| Compound | Case | Method | Remark | Result |
|---|---|---|---|---|
| clean W(110) surface | surface W atom (bonded to 10 W, and to 2 C and Mo of the adsorbate; level with the adsorbate-free surface's top heavy atom) beside the adsorbed product of the step Mo(CO)6 → Mo(CO)5* + CO*, 0.88 nm⁻² coverage | RPBE ΔSCF on r²SCAN+rVV10 geometries | its lab check passed, but had no case like this; the product may have lower forms | W 4f7/2 binding energy (referenced to the Fermi level, calibrated to one measured line) 31.05 eV; XPS chemical shift of W 4f7/2 from the substrate component -0.34 eV |
| W(110)/amorphous HfO<sub>2</sub>/W(110) stack | W atom (bonded to 10 W at 2.64 to 3.25 Å and 1 Hf at 2.70 Å; in the electrode's outer plane) in a stack | r²SCAN ΔSCF | atoms' shifts narrowly missed their lab check; one small model of the interface; the stack has a lower, rebuilt form | W 4f7/2 binding energy relative to the Fermi level, calibrated to one measured line 30.50 eV; relative W 4f binding energy (mean line inside the electrode set to zero) -0.58 eV |
| W(001)/Hf<sub>0.5</sub>Zr<sub>0.5</sub>O<sub>2</sub>/W(001) heterostructure with Hf<sub>0.5</sub>Zr<sub>0.5</sub>O<sub>2</sub> in the orthorhombic phase | W atom (bonded to 13 W at 2.65 to 3.29 Å and 1 Hf at 3.47 Å; 1.4 Å into the electrode from the electrode's outer plane that the polarization points towards) in a stack | r²SCAN ΔSCF | atoms' shifts narrowly missed their lab check; one small model of the interface | W 4f7/2 binding energy relative to the Fermi level, calibrated to one measured line 31.00 eV; relative W 4f binding energy (mean line inside the electrode set to zero) 0.03 eV |